## CoP2O7 (P21/c)
r²SCAN+U results
theoretical density: 3.39 g/cm³
E_hull (compound itself excluded from the hull): 129 meV/atom

## calcium indate (Fd-3m)
Boltzmann equation in r²SCAN results
r2SCAN BTE coherent share of κ_lat at 300 K: 3.96 %
highest-to-lowest directional ratio of lattice thermal conductivity κ_l at 300 K obtained by solving the BTE with r2SCAN force constants: 1.00
lowest directional κ_L at 300 K (r2SCAN): 14.7 W/mK
mean ratio of phonon line width to phonon frequency at 300 K (DFT-BTE, r2SCAN): 1.55 %
r2SCAN BTE lattice thermal conductivity at 300 K, averaged over x, y and z: 14.68 W/mK

## (311) Ir1 Sm4 Tl1 surface (F-43m)
r²SCAN results
surface energy σ: 1.1 J m-2

## As1 B1 Ba3 O3 (P63/mmc)
HSE06 results
calculated E_gap: 2.2 eV

## LuBiO3 (R3c), (01-12) surface
r²SCAN results
surface energy σ: 0.8 J m-2

## CaMg4Ir (Pmma), wavelength: 633, thickness: 10
PBEsol, for the best-conducting or the mean polarisation results
energy of the first plasmon for the polarisation of highest conductivity or averaged over polarisations: 9.83 eV

## In1 N2 Sc3 (P63/mmc)
r²SCAN results
theoretical density: 5.07 g/cm³
E_hull (compound itself excluded from the hull): 5 meV/atom
cohesive energy: 5.64 eV/atom
N(E_F): 0.34 per eV per atom

## zirconium titanate (P21212)
r²SCAN results
formation energy per atom: -3.5 eV/atom
measured: ZrTiO4 (Pbcn): formation enthalpy = -2024.1 kJ/mol (298 K)

## Cr1 La1 O6 Te1 (P-31c)
r²SCAN+U results
average volume per atom: 13 Å³ per atom

## O9 Sc4 Sr3 (R32)
r²SCAN results
incompressibility: 136 GPa

## As2 Nb1 Ni1 (Pnma)
Meep, on r²SCAN results
contrast for dense lines and spaces on the mask: 92.7 %
mask-induced best-focus difference between two pitches: 8.5 nm

## Ir1 La2 O6 (P21/c)
Boltzmann equation in r²SCAN results
remark: without scattering by spins
highest-to-lowest directional ratio of lattice thermal conductivity κ_l at 300 K obtained by solving the BTE with r2SCAN force constants: 1.30
lowest principal lattice thermal conductivity at 300 K from the phonon Boltzmann equation with r2SCAN force constants: 2.76 W/mK
r2SCAN BTE lattice thermal conductivity at 300 K, averaged over x, y and z: 3.07 W/mK

## Au1 In1 O2 (P63/mmc)
HSE06 results
calculated minimum direct band gap: 2.47 eV

## As2 Ni4 Sc1 (P42/mnm)
r²SCAN results
ρ(300 K) for 8 nm × 8 nm wire (r2SCAN, SOC-corrected where applicable): 29.2 μΩ-cm
Drude relaxation time at 300 K: 15.85 fs
ρ_ph(77 K) from Ziman's formula (r2SCAN, with any SOC correction): 5.29 μΩ-cm
Drude plasma frequency calculated with r2SCAN: 2.94 eV
r2SCAN phonon-limited temperature coefficient of resistivity α at 300 K with any correction for spin-orbit coupling: 0.365 % per K
ρ_max/ρ_min over directions (r2SCAN, SOC-corrected where applicable): 2.51

## (13-1) C2 V5 surface (C2/m)
r²SCAN results
WF: 3.8 eV

## Fe1 Ir1 (Pm-3m)
r²SCAN+DMFT at 600 K with a fixed double counting results
sensitivity of the electrical resistivity to a factor-of-ten decrease in the assumed scattering rate: 19 %
paramagnetic PF (DMFT, 600 K): 0.0 μW/(cm K²)
paramagnetic DMFT electronic thermal conductivity at 600 K: 24.9 W/mK